Computed values

PBEsol on HSE06 geometries gives B on Si's site next to interstitial Fe in diamond cubic Si (space group Fd-3m) (charge +1, spin 2, about Cs symmetry, nucleus: Si with 4 Si at 2.36 to 2.40 Å and 1 Fe at 2.87 Å, 2.87 Å from the atom with the most spin, mean of 2 alike) a spin density integrated over the atom's Voronoi cell of 0.015 electrons.
DD-PBE0 on HSE06 geometries gives the P$_\text{Si}$-V$_\text{C}$ complex in 4H-carborundum (space group P6$_3$mc, No. 186) (4H polytype, charge +2, spin 1/2, on the quasi-cubic site of C and the quasi-cubic site of Si, about C3v symmetry, nucleus: Si with 3 C at 1.85 to 1.86 Å, 3.25 Å from the atom with the most spin, mean of 3 alike) a spin density integrated over the atom's Voronoi cell of 0.077 electrons.